First-principles data

| Compound | Symmetry | Case | Method | Remark | Result |
|---|---|---|---|---|---|
| ordered Si0.5Sn0.5 | R-3m, #166 | - | WC | doubtful | density of states N(E) averaged over approximately E_F ± 0.4 eV 0.250 states/eV per atom |
| zirconium ditelluride (ZrTe2) | P-3m1, #164 | under +1% of biaxial strain in the (0001) plane | LDA | - | density of states N(E) averaged over approximately E_F ± 0.4 eV 0.335 states/eV per atom |
| Heusler MnCo2Si | - | Fe replacing Co, 25% Fe | LDA | - | density of states N(E) averaged over approximately E_F ± 0.4 eV 0.618 states/eV per atom; spin polarization ratio near the Fermi energy 49.51 %; total magnetic moment per cell 8.995 μB; maximum site-projected spin moment 2.638 μB |
| Ti2NbVO8 | C222, #21 | - | GGA-PBE | - | density of states N(E) averaged over approximately E_F ± 0.4 eV 0.380 states/eV per atom; spin polarization ratio near the Fermi energy 80.19 %; maximum site-projected spin moment 1.589 μB; enthalpy of mixing ΔH_mix from the I-4m2 end members TiVO4 and TiNbO4 -42.27 meV atom⁻¹ |
| BaSrSbVO6 | Pm, #6 | - | revPBE | - | density of states N(E) averaged over approximately E_F ± 0.4 eV 0.155 states/eV per atom; spin polarization ratio near the Fermi energy 67.71 %; maximum site-projected spin moment 0.668 μB |
| PdSe2 | Pa-3 | neutral Se-on-Pd antisite, 24-atom cell | optB86b-vdW | - | density of states N(E) averaged over approximately E_F ± 0.4 eV 0.552 states/eV per atom |
| ordered Ta0.2Nb0.8N | P-6m2, #187 | neutral N vacancy (site 2 of 3), 40-atom cell | GGA-PBEsol | - | density of states N(E) averaged over approximately E_F ± 0.4 eV 0.244 states/eV per atom |
| NbVS2Se2 | - | sheet | rSCAN | - | density of states N(E) averaged over approximately E_F ± 0.4 eV 0.464 states/eV per atom; spin polarization ratio near the Fermi energy 42.76 %; maximum site-projected spin moment 1.441 μB |
| Ti2NbAl9 | P-1, #2 | - | vdW-DF2 | - | density of states N(E) averaged over approximately E_F ± 0.4 eV 0.369 states/eV per atom |
| CuAl2-type Zr2Ni | - | - | GGA-PBE | - | density of states N(E) averaged over approximately E_F ± 0.4 eV 1.172 states/eV per atom |
| TaNbC2 | P1 | - | GGA-PBEsol | - | density of states N(E) averaged over approximately E_F ± 0.4 eV 0.330 states/eV per atom |
| fluorite-type nickel disilicide | - | Fe replacing Ni, 1 in 8 | LDA | - | density of states N(E) averaged over approximately E_F ± 0.4 eV 0.217 states/eV per atom |
| InGa2AsSb2 | P3m1, #156 | P replacing As, 1 in 4 | GGA-PBEsol | - | density of states N(E) averaged over approximately E_F ± 0.4 eV 0.102 states/eV per atom |
| MoSi4C5 | P3m1, #156 | N replacing C (site 5 of 5), 5% N | r²SCAN | - | density of states N(E) averaged over approximately E_F ± 0.4 eV 0.238 states/eV per atom |
| ordered Hf0.6Zr0.4N | R-3m, #166 | Cl replacing N (site 1 of 3), 20% Cl | GGA-PBE | - | density of states N(E) averaged over approximately E_F ± 0.4 eV 0.392 states/eV per atom |
| ZrMoS4 | Pmmn, #59 | Hf replacing Zr, 1 in 4 | GFN1-xTB (tight binding) | doubtful: it relaxed to a cell whose proportions differ from the given one's by over 8% | density of states N(E) averaged over approximately E_F ± 0.4 eV 0.568 states/eV per atom |